[HISS] baddeleyite-type hafnium(IV) oxide, P on the O site, O sublattice position coordinated by 3 Hf atoms, mean separation 2.08 Å, total spin magnetization 0 μB (charge state +1), 1 μB (charge state 0) (remark: it has rearranged away from the named sites; a lower electronic state was found; one charge is never the lowest (negative U); such values missed their lab check): E(q = +1, R_eq of q = 0) − E(q = +1, R_eq of q = +1) = 2.41 eV, Huang–Rhys factor on the q = +1 potential energy surface, starting from the q = 0 structure = 49, accepting-mode phonon energy ħΩ for charge state +1, along the +1/0 configuration coordinate = 47 meV, E(q = 0, R_eq of q = +1) − E(q = 0, R_eq of q = 0) = 1.93 eV, Huang–Rhys factor on the q = 0 potential energy surface, starting from the q = +1 structure = 71, accepting-mode phonon energy ħΩ for charge state 0, along the +1/0 configuration coordinate = 24 meV
[HISS] 4H-SiC (space group P63mc), Cl on C's site next to a vacancy of C, on the quasi-cubic site of C and the quasi-cubic site of C, net spin 0 μB at charge +3 and 1 μB at charge +2, in a metastable form at charge +3 (remark: such values missed their lab check): E(q = +3, R_eq of q = +2) − E(q = +3, R_eq of q = +3) = 0.65 eV, Huang–Rhys factor on the q = +3 potential energy surface, starting from the q = +2 structure = 16, accepting-mode phonon energy ħΩ for charge state +3, along the +3/+2 configuration coordinate = 37 meV, E(q = +2, R_eq of q = +3) − E(q = +2, R_eq of q = +2) = 0.68 eV, Huang–Rhys factor on the q = +2 potential energy surface, starting from the q = +3 structure = 15, accepting-mode phonon energy ħΩ for charge state +2, along the +3/+2 configuration coordinate = 40 meV
[HISS] beta-trisilicon tetranitride, Ti at an interstitial site, total magnetic moment 1 μB for q = -1 and 0 μB for q = -2 (remark: one charge is never the lowest (negative U); a lower electronic state was found; such values missed their lab check): E(q = -1, R_eq of q = -2) − E(q = -1, R_eq of q = -1) = 1.21 eV, Huang–Rhys factor on the q = -1 potential energy surface, starting from the q = -2 structure = 30, accepting-mode phonon energy ħΩ for charge state -1, along the -1/-2 configuration coordinate = 36 meV, E(q = -2, R_eq of q = -1) − E(q = -2, R_eq of q = -2) = 1.23 eV, Huang–Rhys factor on the q = -2 potential energy surface, starting from the q = -1 structure = 24, accepting-mode phonon energy ħΩ for charge state -2, along the -1/-2 configuration coordinate = 46 meV
[r²SCAN] beta-gallium sesquioxide (space group C2/m, No. 12), As on the O site, 3-fold Ga-coordinated O site, mean distance 1.91 Å, total magnetic moment 0 μB for q = +3 and 1 μB for q = +2, metastable configuration for q = +3 (remark: it has rearranged away from the named sites; one charge is never the lowest (negative U); from an extrapolated curve; such values missed their lab check): E(q = +2, R_eq of q = +3) − E(q = +2, R_eq of q = +2) = 1.76 eV, Huang–Rhys factor on the q = +2 potential energy surface, starting from the q = +3 structure = 58